Computed values

| compound | symmetry | system | theory | remark | result | experimental value |
|---|---|---|---|---|---|---|
| Na2VS2F | C2/m | under 16 GPa pressure | TM | - | net spin moment 0.00 μB/atom | - |
| K2TaNbO6 | Cm | uniaxially strained by +1% along [001] | DFT-PBEsol | - | lowest q = 0 optical phonon frequency ν_opt (minus sign if imaginary) 77.71 1/cm; mean clamped-ion dielectric constant 5.449; n_avg (long-wavelength limit, mean over directions) 2.334 | KTa0.5Nb0.5O3 (alloy): refractive index 2.275 (film, at 488 nm) |
| RbBe4As2P | C2/m | - | TM | - | volume per atom 16.8 Å³ per atom | - |
| NaFeAlH6 | P312 | biaxial ε_∥ = +0.75%, (0001) plane | DFT-PBEsol | - | theoretical band gap E_g 1.22 eV | - |
| Al4CN2Se | I-42m | - | SevenNet-l3i5 (machine-learned potential) | - | C44 88.71 GPa; VRH Poisson's ratio 0.305; v_L (polycrystal) 7.788 km s⁻¹; S-wave velocity of the polycrystalline material 4.122 km s⁻¹; θ_D from the mean sound velocity 580.1 K | - |
| Cs2TlCrF6 | Fm-3m | - | HSEsol | - | VRH Poisson's ratio 0.338; v_L (polycrystal) 3.308 km s⁻¹; S-wave velocity of the polycrystalline material 1.638 km s⁻¹; θ_D from the mean sound velocity 205.7 K | - |
| Mn2Fe3Co5 | P4/mmm | - | PBEsol+SOC | - | DOS near E_F (about ±0.2 eV) 1.405 states/eV per atom; highest spin magnetic moment among all atomic sites 2.101 μ_B; maximum absolute m_orb over all atomic sites 0.046 μ_B | - |
| La3Au3Al4Ga2 | Cm | shear strain of +5.4% between the [001] and [010] directions | v2-sregTM | - | DOS near E_F (about ±0.4 eV) 0.514 states/eV per atom | - |
| HgSbAs | P3m1 | - | r²SCAN+D3(BJ) | doubtful | avg. Fermi velocity v_F 8.863 10⁵ m/s | - |
| ordered Al0.5Ga0.5N | P3m1 | ordering with P3m1 symmetry, 12% of pairs unlike | r²SCAN+D3(BJ) | doubtful: it includes the strain energy of another functional's geometry | total energy with respect to the P3m1 configuration with 25% unlike-atom pairs -0.640 meV atom⁻¹ | - |
| Na2Cu2CrTe4 | C2/m | - | DFT-HSE06 | - | DOS near E_F (about ±0.2 eV) 0.215 states/eV per atom; spin polarization around the Fermi energy 5.56 %; highest spin magnetic moment among all atomic sites 3.442 μ_B | - |
| La3CuZrS7 | P63 | -1.2% biaxial strain in the (10-10) plane | DFT-r2SCAN | - | directionally averaged hole effective mass (harmonic mean) 1.504 m_e; E_strained − E_unstrained 1.833 meV atom⁻¹; average of the two in-plane principal stresses (tension taken as positive) -1.022 GPa | - |